| Compound | Symmetry | Theory | Result |
|---|---|---|---|
| Ba(OH)Br | Pnma | r2SCAN shifted to the HSE06 gap | n_a(589 nm) 1.77; refractive index n_b at 589 nm 1.81; c-axis refractive index at 589 nm 1.76 |
| Ba2MgAg7 | P-4m2 | r2SCAN meta-GGA | CIELAB lightness L* 86; CIE a* 0.00; b* 0.00; C* 0.00 |
| CaLaCrVO6 | Pc | r2SCAN+U | principal component of the electric field gradient at the calcium site -2.14 ×10²¹ V/m²; electric field gradient asymmetry η at the calcium nucleus 0.33; Ca quadrupolar coupling constant C_Q (absolute value) 2.11 MHz; max. NQR freq. (Ca) 0.447 MHz; principal component of the electric field gradient at the lanthanum site -10.1 ×10²¹ V/m²; electric field gradient asymmetry η at the lanthanum nucleus 0.40 |
| Rb2Cu(CO3)2 | C2/m | HSE06 hybrid DFT | calculated band gap E_g 3.7 eV |
| MgTiW(PO4)3 | Cc | r2SCAN+U | mean atoms-in-molecules (AIM) basin volume for Mg 5.4 Å^3; mean atoms-in-molecules (AIM) basin volume for Ti 8.1 Å^3; mean atoms-in-molecules (AIM) basin volume for W 11.3 Å^3; mean atoms-in-molecules (AIM) basin volume for P 2.8 Å^3; mean atoms-in-molecules (AIM) basin volume for O 15.8 Å^3 |
| GaSi3C3N | Pm | r2SCAN shifted to the HSE06 gap | refractive index n (λ → ∞) 2.43; ε_inf 5.91; refractive index at 589 nm 2.50; static electronic birefringence 0.052; optical anisotropy Δn (589 nm) 0.058; constringence 31 |
| Cs3Ag2PdCl9 | P-3m1 | r2SCAN+rVV10 | plasmonic quality factor −ε_1/ε_2 at 633 nm 0.34; solar absorptivity of the opaque material 63 %; visible light transmittance of a 10 nm film 79 %; width of the hyperbolic frequency range 0.00 eV; average interband dielectric loss factor ε″ over the 800–2500 nm band 15 |
| Hf2CoRh | P4/mmm | r2SCAN meta-GGA | Hf 5d partial density of states at the Fermi level per eV per Hf atom 0.63; Co 3d partial density of states at the Fermi level per eV per Co atom 0.18; Rh 4d partial density of states at the Fermi level per eV per Rh atom 0.39 |
| ScZr2Rh | I4/mmm | r2SCAN meta-GGA | reflectivity at 450 nm 50 %; reflectivity at 550 nm 55 %; reflectivity at 633 nm 59 %; reflectivity at 650 nm 59 % |
| TlMnAlF6 | Imma | r2SCAN+U shifted to the HSE06 gap | refractive index n (λ → ∞) 1.56; ε_inf 2.43; refractive index at 589 nm 1.58; static electronic birefringence 0.010; optical anisotropy Δn (589 nm) 0.012; constringence 48 |
| YIn2GaS6 | C2/c | r2SCAN+rVV10 | density of states effective mass for electrons 0.80 m₀; effective conduction band density of states (300 K) 1.8e+19 cm^-3; energy difference between the first and second conduction bands 0.26 eV; hole effective mass 1.0 m₀; hole density-of-states effective mass 1.2 m₀; effective DOS N_v (T = 300 K) 3.4e+19 cm^-3 |
| Rh4AlSi3 | R3 | r2SCAN meta-GGA | volume 13 A^3/atom |
| Pd9PtAl2 | P4/mmm | r2SCAN meta-GGA | density of states at the Fermi energy 0.81 per eV per atom |
| Tl3AsSeS3 | P63 | r2SCAN+rVV10 | volume 29 A^3/atom |
| LiMgPd2In2 | P-3m1 | r2SCAN meta-GGA | volume 17 A^3/atom |
| Fe3IrPd12 | P4/mmm | r2SCAN meta-GGA | density of states at the Fermi energy 0.69 per eV per atom |